Simulation summary

PET-OMat-S (machine-learned potential) run on intermetallic Ag5NiSn2 (Pm) (remark: without LO-TO splitting) finished: highest-frequency Γ mode without LO–TO splitting = 162 cm⁻¹
PET-MAD-S 1.6 (machine-learned potential) run on KSn2AsBr2 (P-6m2), [0001]–[11-20] shear strain: +3.6% (remark: without LO-TO splitting) finished: highest-frequency Γ mode without LO–TO splitting = 190 cm⁻¹